With DFT-r2SCAN, we obtain for Cd incorporated on the Zn sublattice (CdZn) in ZnCaBaS3 in Cmcm (1-in-6 replacement) a substitution energy of 0.53 eV.